Simulation summary

Formula  System  Functional  Remark  Tantalum 4f7/2 core-electron binding energy shift (ΔCEBE) from the same level in the substrate [eV]
clean, distorted cubic TaN(100) surface  surface Ta atom (bonded to 5 N, and to Ga of the adsorbate; 0.7 Å below the adsorbate-free surface's top heavy atom) beside reacted GaCl3 (split into Cl2Ga (on Ta) and Cl (on Ta)), coverage 0.65 per nm²  RPBE ΔSCF on r²SCAN+rVV10 geometries  its lab check passed, but had no case like this; the thin slab distorts; the surface is metastable, as it has a lower form; the slab is probably too thin, so it may be 0.4 eV off; other products may be lower  -0.38